Calculated properties

compound, symmetry, case, method, remark, result
ordered W0.8Mo0.2S1.4Se0.6, Cm, "isolated sheet, 2 layers thick", rVV10, doubtful, valence band maximum below the vacuum level 5.51 eV
MgBeSn2As4, I-4, "(100) surface, 5.8 Å film", HSE06, -, calculated VBM–CBM gap 1.00 eV